Calculated properties

Ga₆RhTi₅ (Immm, #71) by DFT-r2SCAN → energy of formation -0.50 eV/atom
Mg4Sn5 (I4/mmm) by DFT-r2SCAN → energy of formation 0.03 eV/atom
IrRh₈ (I4/mmm, #139) by DFT-r2SCAN → energy of formation -0.01 eV/atom
Ga₈Ni₃Pd₂ (Cmmm, #65) by DFT-r2SCAN → energy of formation -0.39 eV/atom
RbPbCuCl6 (C2) by r²SCAN+rVV10 → energy of formation -1.22 eV/atom
CrIn₂Pd₉ (P4/mmm, #123) by DFT-r2SCAN → energy of formation -0.37 eV/atom
C₂₂H₂₄N₄O₁₀ (P1̄, #2) by r²SCAN+rVV10 → energy of formation -0.38 eV/atom
PtSnTe (P2₁3, #198) by DFT-r2SCAN → energy of formation -0.55 eV/atom
GaIrSr (P4/nmm, #129) by DFT-r2SCAN → energy of formation -0.61 eV/atom
CaPdUSe3 (P21/m) by DFT-r2SCAN → energy of formation -1.51 eV/atom
AlPd₁₂Ti₃ (P4/mmm, #123) by DFT-r2SCAN → energy of formation -0.67 eV/atom
MgNiPtSc (F4̄3m, #216) by DFT-r2SCAN → energy of formation -0.75 eV/atom